DFT results

LDA gives tetragonal Al4CoIr5 [P4/mmm] a magnetization M of 0.27 μB/atom.

r2SCAN-L predicts that cubic AuGeSb [F-43m] (+1% uniaxial strain along [110]) has a reflectance at 589 nm of 68.96 %, a n(589 nm) of 2.807, an extinction coefficient k at 589 nm of 4.656, a n(193 nm) of 0.752 and an extinction coefficient k at 193 nm of 2.229.

PBEsol+D3 predicts that a sheet of Sn3S4Se2 (+3% biaxial strain in its plane) has an ionization potential (IP) of 6.38 eV.

LAK predicts that Ruddlesden–Popper Cd2K3F7 [I4/mmm] (remark: doubtful: it includes the strain energy of another functional's geometry) has a formation enthalpy of -2.85 eV atom⁻¹.